Ta2Cr2C3 (R-3m, No. 166), (10-17) surface, slab: large; BEEF-vdW, on RPBE's structures; H adsorption energy (BEEF-vdW): -0.50 eV
ZrPd5Si (P4/mmm, No. 123), (001) surface; BEEF-vdW, on RPBE's structures; H adsorption energy (BEEF-vdW): -0.32 eV; adsorption energy ΔE_ads of CO calculated with the BEEF-vdW functional: -0.60 eV; BEEF-vdW adsorption energy of H relative to that of CO: 0.28 eV
Au6CdIn (Amm2, No. 38), (001) surface; BEEF-vdW, on RPBE's structures; H adsorption energy (BEEF-vdW): 0.53 eV; O adsorption energy (BEEF-vdW): 1.88 eV; hydrogen adsorption energy minus oxygen adsorption energy with the BEEF-vdW functional: -1.35 eV
Fe3Co4Al (P4/mmm), (100) surface; BEEF-vdW, on RPBE's structures; H adsorption energy (BEEF-vdW): -0.48 eV; S adsorption energy (BEEF-vdW): -2.38 eV; hydrogen adsorption energy minus sulfur adsorption energy with the BEEF-vdW functional: 1.90 eV
Pd13S2 (P-1, No. 2), (001) surface; BEEF-vdW, on RPBE's structures; H adsorption energy (BEEF-vdW): -0.25 eV; S adsorption energy (BEEF-vdW): -1.39 eV; hydrogen adsorption energy minus sulfur adsorption energy with the BEEF-vdW functional: 1.14 eV
Ca3NiPd (P21/m, No. 11), (100) surface; BEEF-vdW, on RPBE's structures; H adsorption energy (BEEF-vdW): -0.60 eV; adsorption energy ΔE_ads of CO calculated with the BEEF-vdW functional: -1.59 eV; BEEF-vdW adsorption energy of H relative to that of CO: 0.99 eV
TiAsTe (Immm, No. 71), (011) surface; BEEF-vdW, on RPBE's structures; H adsorption energy (BEEF-vdW): 0.75 eV; S adsorption energy (BEEF-vdW): -0.11 eV; hydrogen adsorption energy minus sulfur adsorption energy with the BEEF-vdW functional: 0.87 eV
NaIrB (Fmmm), (001) surface; BEEF-vdW, on RPBE's structures; H adsorption energy (BEEF-vdW): -0.33 eV; adsorption energy ΔE_ads of CO calculated with the BEEF-vdW functional: -0.90 eV; BEEF-vdW adsorption energy of H relative to that of CO: 0.57 eV
TaReSi (Ima2, No. 46), (231) surface; BEEF-vdW, on RPBE's structures; H adsorption energy (BEEF-vdW): -0.88 eV
Hf2Bi (C2/m), (001) surface; BEEF-vdW, on RPBE's structures; H adsorption energy (BEEF-vdW): -0.75 eV; Cl adsorption energy (BEEF-vdW): -1.93 eV; hydrogen adsorption energy minus chlorine adsorption energy with the BEEF-vdW functional: 1.18 eV
Pd7Te3 (C2/m), (11-2) surface; BEEF-vdW, on RPBE's structures; H adsorption energy (BEEF-vdW): -0.04 eV; S adsorption energy (BEEF-vdW): -0.80 eV; hydrogen adsorption energy minus sulfur adsorption energy with the BEEF-vdW functional: 0.77 eV
V3GaC (Cmcm, No. 63), (130) surface; BEEF-vdW, on RPBE's structures; H adsorption energy (BEEF-vdW): -0.89 eV
Zr2Co2Pb (P4/mbm, No. 127), (110) surface, slab: large; BEEF-vdW, on RPBE's structures; H adsorption energy (BEEF-vdW): -0.58 eV
hexagonal FeGe (P6/mmm), (0001) surface; BEEF-vdW, on RPBE's structures; H adsorption energy (BEEF-vdW): -0.54 eV; N adsorption energy (BEEF-vdW): 0.17 eV; hydrogen adsorption energy minus nitrogen adsorption energy with the BEEF-vdW functional: -0.70 eV
Nb3Al2N (P4132), (221) surface; BEEF-vdW, on RPBE's structures; H adsorption energy (BEEF-vdW): -1.29 eV
Ni2Ir (Cmcm), (131) surface; BEEF-vdW, on RPBE's structures; H adsorption energy (BEEF-vdW): -0.42 eV; adsorption energy ΔE_ads of CO calculated with the BEEF-vdW functional: -2.05 eV; BEEF-vdW adsorption energy of H relative to that of CO: 1.63 eV
fcc La (Fm-3m), (100) surface; BEEF-vdW, on RPBE's structures; H adsorption energy (BEEF-vdW): -0.64 eV; adsorption energy ΔE_ads of CO calculated with the BEEF-vdW functional: -2.81 eV; BEEF-vdW adsorption energy of H relative to that of CO: 2.17 eV
ScZr2Si2 (P4/mbm), (310) surface; BEEF-vdW, on RPBE's structures; H adsorption energy (BEEF-vdW): -1.11 eV